DFT results

| Crystal | Symmetry | Case | Theory | Remark | Result |
|---|---|---|---|---|---|
| the reaction Mo(NH2)I4* → Mo(HI)(NH)I3* on Mo/N-terminated β-Mo2N(001) | - | - | harmonic transition-state theory on optB88-vdW//rev-vdW-DF2 | the same calculation in rev-vdW-DF2 missed its lab check on barriers; the program warned about an electronic state; only an estimate, as no saddle converged | decadic logarithm of the backward rate coefficient in s⁻¹ at 300 °C 12.6 |
| an isolated pair of neutral Mn and Zn atoms | - | lowest electronic state found | scalar-relativistic r2SCAN | - | HOMO energy at 0.25 Å -6.66 eV; HOMO energy at 0.3 Å -4.27 eV; HOMO energy at 0.35 Å -4.89 eV; HOMO energy at 0.4 Å -4.34 eV; HOMO energy at 0.45 Å -5.35 eV; HOMO energy at 0.5 Å -4.21 eV |
| a free-standing (100) film of 4 cation layers cut from body-centred tetragonal (P42/mnm) AlN | - | indexed on a 5.3 × 5.3 × 3.1 Å cell, bare | r2SCAN+rVV10 | not checked against measurements | avg. cation Bader charge, cation layer no. 1 from surface, avg. of both faces 2.39 e; avg. cation Bader charge, cation layer no. 2 from surface, avg. of both faces 2.42 e |
| amorphous In2O3 (a-In2O3) | - | In atom (bonded to 5 O; 3.00 Å from the defect) at an O vacancy (charge 0; the missing O was bonded to 4 In; nearest metals In at 1.8 Å, In at 2.0 Å, In at 2.6 Å, In at 3.0 Å and In at 3.7 Å) | r2SCAN meta-GGA | not checked against measurements; a learned potential made the glass; it may ionize in a larger cell; with the core hole its sign may differ | initial-state In 1s core-level binding energy shift relative to the In average in the defect-free film 0.24 eV; initial-state In 1s core-level binding energy shift relative to the same atom in the defect-free structure 0.34 eV |
| wurtzite GaN with Mg on 8.33% of the cation sites and Hf on 8.33% of the cation sites | - | (0001) film at +2% biaxial strain, one quasi-random Ga40Mg4Hf4N48 cell, single domain | r2SCAN meta-GGA | the same calculation in r2SCAN+rVV10 missed its lab check | piezoelectric charge constant d33,f of a clamped film, perpendicular to the film plane 5.34 pm/V |
| CaNiGe | P4/nmm | r2SCAN structure | PBEsol + Boltzmann transport with a constant mean free path | not checked against measurements | transverse Lorentz-force magnetoresistance Δρ/ρ (mean over three axes, B × MFP = 100 T nm) 1.3 %; transverse Lorentz-force magnetoresistance Δρ/ρ (mean over three axes, B × MFP = 1000 T nm) 35 %; orbital contribution to the longitudinal magnetoresistance at Bλ = 100 T nm, averaged over x, y and z 0.65 %; orbital contribution to the longitudinal magnetoresistance at Bλ = 1000 T nm, averaged over x, y and z 15 % |
| α-cristobalite SiO2(101) surface with 4.9 single silanol groups per nm² | - | Cl atom (in Cl3H2MoN; bonded to Mo; one of 2 alike) of the adsorbed product of the step O-MoCl4* + NH3 → O-MoCl3(NH2)* + HCl (earlier: MoCl5 binds at O-H and loses Cl as HCl), areal coverage of 0.61 per square nanometer | PBEsol ΔSCF on r2SCAN+rVV10 geometries | its lab check passed, but had no case like this; the product may have lower forms | Cl 2p3/2 BE (vs. E_vac of the adsorbate-free surface, one-point calibration to experiment) 205.11 eV |
| GaS/Ga2S3 heterobilayer with polar α-In2Se3-type Ga2S3 | - | 1×1-on-1×1 heterostructure, misfit strain in the polar layer, its tetrahedral side in contact, its dipole directed toward GaS | optB86b-vdW | not checked against measurements | E_v vs. top-surface vacuum level -5.461 eV; CBM energy referenced to the top-surface vacuum level -3.962 eV |
| polar orthorhombic (Pca21) Hf0.5Zr0.5O2 with Sc on 6.25% of the cation sites and compensating vacancies on 1.56% of the O sites | - | ε = +2% (biaxial), (001) film, Hf15Zr15Sc2O63 SQS supercell, uniform P reversal, spacer and polar layers trading places | DFT (PBEsol) | the same calculation in r2SCAN+rVV10 missed its lab check; real films switch at far lower fields | intrinsic switching field from the maximum slope of the energy path, forward 29.6 MV/cm; intrinsic coercive field from the maximum slope of the switching path, backward 24.9 MV/cm |
| gaseous Ta(NMe2) | - | name: (dimethylamido)tantalum | r2SCAN-D4//ωB97X-D3(BJ) | not checked against measurements; a ground state's spin is unsure | adiabatic ionization potential 6.37 eV |
| gaseous Nb(NtBu)(NEt2)2 | - | name: (tert-butylimido)bis(diethylamido)niobium | ωB97X-D3(BJ) | - | lowest Hirshfeld spin population on one diethylamido ligand 0.01; highest Hirshfeld spin population on one diethylamido ligand 0.02 |
| product complex of the gas-phase silylation Ru(acac)2(CO)2 + SiH4 → Ru(SiH3)(acac)(CO)2 + Hacac | - | singlet; Hacac: acetylacetone (enol), acac: acetylacetonate | ωB97M-V//ωB97X-D3(BJ) | not checked against measurements | enthalpy relative to the separated reactants at 298 K -26.0 kJ/mol |